Simulation summary

Task: estimate the rev-vdW-DF2 result for SiHI2 on Si-terminated tetragonal MoSi2(112) with 8.1 preadsorbed Cl atoms per nm² (simulation cell of 1.24 nm² in the surface plane) (remark: the surface itself rearranges; the layer rearranges into a higher form than its reference, and a lower one may exist; the layer has a lower arrangement that the search missed; may include a further rebuilding of the surface).
Answer: shortest silicon-silicon bond from adsorbate to surface 2.40 Å, d_max(I-Si) within the adsorbate 2.47 Å and d(Si–H) in the adsorbate 1.49 Å

Q: What does r2SCAN+rVV10 give for a ferroelectric o-phase (Pca21) Hf0.5Zr0.5O2 (001) layer between two grounded Ta-terminated TaN (111) contacts (8 cation planes thick, ordered alloy, rock-salt TaN strained to fit the film, abrupt single-domain model, polarization counted from cubic fluorite, with 1 O removed for each outermost cation at its top interface, polarized away from the top interface, at the interface that the polarization points toward) (remark: not checked against measurements)?
A: The distance between the film's outermost cation plane and the first electrode plane is 2.56 Å, the interface-plane rumpling on the electrode side is 0.35 Å, the σ_Bader (electrode half next to the interface) is 1.31 e/nm², the Bader atomic charge averaged over the film's outermost O atoms is -1.32 e and the maximum protrusion of film oxygen beyond the film's outermost cations is 1.02 Å.

Q: What does r2SCAN-D4//ωB97X-D3(BJ) give for the reactant complex of the gas-phase protolysis SiHCl(OH)2 + H2O → SiH(OH)3 + HCl (singlet) (remark: not checked against measurements)?
A: The enthalpy at 298 K with respect to the infinitely separated reactants is -30.2 kJ/mol.

Q: What does DFT (r2SCAN) give for the H-P pair (H_i–P_Si) in tetragonal ZrSiO4 (space group I4_1/amd) (defect charge -2, C1 point symmetry) (remark: the structure may be metastable in r2SCAN)?
A: The d(H–P) at the defect is 1.386 Å and the net μ_spin is 0 μ_B.

Q: What does LAK on r2SCAN geometries give for Cd-doped InAlP2 (P-4m2, 3.12% of In sites substituted, 3.4×10²⁰ cm⁻³) (ordered alloy supercell, periodic charge-neutral doping, pristine r2SCAN lattice constants, SOC not included) (remark: not checked against measurements)?
A: The E_VBM − EF of the pure host at equal hole concentration with a homogeneous compensating background charge is 0.141 eV.

Task: estimate the LAK on r2SCAN geometries result for an O atom (bonded to 2 In and 2 Zn; 3.75 Å from the defect) at interstitial H (charge -1; as a hydroxyl; nearest metals Zn at 2.2 Å, In at 2.3 Å, In at 2.4 Å, In at 2.6 Å and Zn at 2.7 Å) in amorphous indium-zinc oxide (2:1 In:Zn) (remark: such values missed their lab check; a learned potential made the glass; it may ionize in a larger cell; metals trap two of the electrons, and in HSE06 such forms are almost never as stable as charge +1; includes a lasting rearrangement of the glass).
Answer: NQCC C_Q for ¹⁷O 5.62 MHz

Q: What does RPBE//rev-vdW-DF2 give for the AlCl3 adsorbate on the IrAl(110) slab with mixed Al–Ir termination and a pre-existing F adlayer of 9.8 atoms/nm² (simulation cell of 1.02 nm² in the surface plane) (remark: the same calculation in rev-vdW-DF2 missed its lab check on clean surfaces; the surface itself rearranges; the layer rearranges into a lower form than its reference; an adsorbed state may be short-lived; it may split as it lands; the layer has a lower arrangement that the search missed; the search may have missed a lower arrangement of the layer; may include a further rebuilding of the surface)?
A: The E_ads (negative if bound) is -0.84 eV.

Q: What does r2SCAN+rVV10 give for polar orthorhombic (Pca21) ZrO2 ((011) film at +1% biaxial strain, lowest unconstrained path found for polarization reversal in 32 formula units) (remark: the saddle is unconfirmed)?
A: The saddle-point volume per cation site is 33.68 Å³ and the calculated bandgap energy (at the transition state) is 4.61 eV.

Task: estimate the r2SCAN on r2SCAN+rVV10 geometries result for a surface Zn atom (bonded to 4 O; 1.3 Å below the adsorbate-free surface's top heavy atom; one of 2 alike) beside the adsorbed product of the step O-H* + InCp → O-In* + CpH on hydroxylated wurtzite ZnO(0001), with 5.6 bridging OH per nm² (coverage 0.92 per nm²) (remark: the slab has an unscreened polarization field; the product may have lower forms).
Answer: ground-state partial charge on Zn from Bader analysis 1.27 e, Bader atomic charge q(Zn) in the core-hole final state, hole charge counted 1.81 e and range of initial-state Zn 2p3/2 core-level shifts among like atoms (max − min) 0.21 eV

Task: estimate the r2SCAN+rVV10 result for a shorted capacitor of tetragonal (P4mm) PbTiO3 (001) between Cu(001) electrodes (17 cation planes thick, ending in TiO2, fcc Cu strained to fit the film, abrupt single-domain model) (remark: not checked against measurements; the electrode is strained by up to 8.7%; carriers spilled into the film in r2SCAN+rVV10, so barriers and fields reflect a pinned band edge, not the interface).
Answer: OOP polarization at E = 0 for the atomic configuration at the center of the film 67.7 μC cm⁻² and electric displacement D at the film center 65.8 μC cm⁻²

Task: estimate the r2SCAN on r2SCAN+rVV10 geometries result for the reaction Si-N + H2 → Si-H + H-N of one molecule with one Si-N bond in Si4O5N2 in the amorphous state (attack at Si bearing 2 O and 2 N, one 1.74 Å bond chosen as representative, leaving N attached to 3 Si with its other bonds 115° and 126° from it) (remark: the same calculation in r2SCAN+rVV10 missed its lab check on reaction energies; a learned potential made the glass).
Answer: energy change on reaction, starting from the free gas and the gas-free glass (negative when favoured) 0.95 eV

Q: What does DFT (r2SCAN) give for a lattice Se atom given an initial recoil energy in WSe2 (2H, atom with 3 W neighbours, 150-atom supercell, 0 K, lattice constants from r2SCAN+rVV10, PKA direction ≈3° from [0001], 47° from the direction to a bonded neighbour, path passing 0.2 Å from the Se atom 3.3 Å along it, one MD run with a 42.8 eV PKA) (remark: not checked against measurements; run without spin, though a magnetic state lies lower)?
A: The excess energy of the relaxed damaged cell over the undamaged cell is 8.15 eV.

Q: What does hybrid DFT (HSE06) give for the P-Be pair (P_C–Be_Si) in 4H-SiC (lowest-energy configuration for each charge state) (remark: not checked against measurements)?
A: The minimum principal component of the elastic dipole tensor for q = 0 (positive = expansive) is 4.8 eV, the second-largest principal component of the elastic dipole tensor for charge state 0 (positive if the defect expands the lattice) is 14.1 eV and the elastic dipole tensor, max. principal value (q = 0, > 0 for expansion) is 14.7 eV.

Q: What does PBE0-D3(BJ)//ωB97X-D3(BJ) give for the product complex of the vapor-phase ligand redistribution SnH(CH3)3 + AlH3 → SnH2(CH3)2 + AlH2(CH3) (spin multiplicity 1) (remark: not checked against measurements)?
A: The enthalpy at 298 K with respect to the infinitely separated reactants is -65.4 kJ/mol.

Q: What does RPBE//r2SCAN+rVV10 give for the reaction Zr* + 4 F* + NMe3(g) → Zr vacancy + ZrF4(NMe3)(g) at a top Zr atom (originally bonded to 6 F; already out on the surface, 6.4 Å from its lattice site) on fluorinated monoclinic ZrO2(-111) surface at a F coverage of 18.0 nm⁻² (1.33 nm² supercell with the surface rebuilt) (remark: not checked against measurements; the surface has many rebuilt forms, and lower ones may exist; the surface is metastable, as it has a lower form)?
A: The overall reaction energy, normalized per atom removed is 0.32 eV.

Task: estimate the harmonic transition-state theory on r2SCAN+rVV10//rev-vdW-DF2 result for the reaction Ru(Me-amd)2(CO)2* → Ru(Me-amd)2(CO)* + CO* on Ru(0001) precovered with 23.9 B per nm² (1.59 nm² cell, Me-amd: N,N'-dimethylacetamidinate) (remark: the same calculation in rev-vdW-DF2 missed its lab check on clean surfaces' barriers; the barrier may be too high, as the path starts above the reactants' lowest state; the surface itself rearranges; the search may have missed a lower arrangement of the layer; may be too fast, as any rise to the separated fragments isn't counted).
Answer: log10 of the reactive sticking probability at 300 °C -11.3